r2SCAN meta-GGA gives the recoil ejection of AlF from the surface of initially bare Al(100), then modified (added F: 9.4 per nm²) (kick along the outward normal to the group AlF as a whole, which has 4 Al-F bonds to the surface and whose Al lies 2.09 Å below the highest atom, 1.27 nm² cell at 0 K) a mean length of its Al-F bonds to the surface before the kick of 1.80 Å, a r(Al–F) within the group, before the kick of 1.64 Å, a Σq_Bader of the group before the kick of 1.72 e, a q_Bader of the kicked Al (before the kick) of 2.55 e and an average net atomic charge (Bader) per F atom bonded to it before the recoil is applied of -0.91 e.